Computed values

crystal, symmetry, system, functional, electron affinity (EA) [eV]
1T-HfS2, P-3m1, "sheet, 1 layer", optB86b-vdW, 5.3